## monoclinic Ag3Pt2 (P2/m), point defect C_i^{×}, 40-atom cell
HSE06 hybrid DFT results
density of states within about 0.4 eV of the Fermi level: 0.299 states/eV per atom

## tetragonal Ir2Ta2La (I4/mmm), point defect Ir_Ta^{×}, 25-atom cell
optB88-vdW results
density of states within about 0.4 eV of the Fermi level: 0.710 states/eV per atom

## Zr5Ge2Sb (Fmmm), neutral Zr interstitial, 32-atom cell
DFT (PBEsol) results
density of states within about 0.4 eV of the Fermi level: 0.737 states/eV per atom

## trigonal CoLa6Te2 (P31m), point defect V_La^{×} (14-fold site), 27-atom cell
r2SCAN meta-GGA results
density of states within about 0.4 eV of the Fermi level: 1.034 states/eV per atom

## tetragonal ZnCu2Au (P4/mmm), point defect V_Cu^{×}, 32-atom cell
DFT-LDA results
density of states within about 0.4 eV of the Fermi level: 0.291 states/eV per atom

## La2Rh3Ni (R-3m), Ag substituting for Rh, 1 in 12
r2SCAN meta-GGA results
density of states within about 0.4 eV of the Fermi level: 0.613 states/eV per atom

## ZrNiBi (F-43m)
r2SCAN meta-GGA results
density of states within about 0.4 eV of the Fermi level: 0.688 states/eV per atom
shear modulus (Hill average): 44.38 GPa
Young's modulus (Hill average): 117.8 GPa
elastic constant C11: 202.8 GPa
elastic constant C12: 69.14 GPa
elastic constant C44: 33.56 GPa

## tetragonal In12ScSr3 (P4/mmm), point defect Sc_Sr^{×} (site 2 of 2), 32-atom cell
r2SCAN meta-GGA results
density of states within about 0.4 eV of the Fermi level: 0.494 states/eV per atom

## orthorhombic Al2CuNi2Ti (Amm2), point defect B_i^{×}, 24-atom cell
DFT-LDA results
density of states within about 0.4 eV of the Fermi level: 0.651 states/eV per atom

## tetragonal ZnFeY2C (P4/mmm), point defect Ni_Fe, 1 in 6
DFT (PBEsol) results
density of states within about 0.4 eV of the Fermi level: 0.506 states/eV per atom

## trigonal Cu3Co2Hf3 (P31m)
AM05 results
density of states within about 0.4 eV of the Fermi level: 0.755 states/eV per atom

## rock-salt InSe (Fm-3m), vanadium on the In site, 12.5% V
DFT (PBEsol) results
remark: doubtful
density of states within about 0.4 eV of the Fermi level: 0.390 states/eV per atom
net spin moment of the cell: 1.858 μB

## orthorhombic Al4GaSe7 (Pmn21), point defect Al_Se^{×} (site 1 of 4), 24-atom cell
r2SCAN meta-GGA results
density of states within about 0.4 eV of the Fermi level: 0.128 states/eV per atom

## Ta4AlGe (I422), As substituting for Ge, 1 in 4
r2SCAN+SOC results
density of states within about 0.4 eV of the Fermi level: 0.541 states/eV per atom

## trigonal Hf3S5Te (P3m1), point defect Cl_S (site 3 of 5), 1 in 20
r2SCAN meta-GGA results
density of states within about 0.4 eV of the Fermi level: 0.258 states/eV per atom

## orthorhombic Cd6S5Se (Pmmm)
DFT (PBEsol) results
density of states within about 0.4 eV of the Fermi level: 0.230 states/eV per atom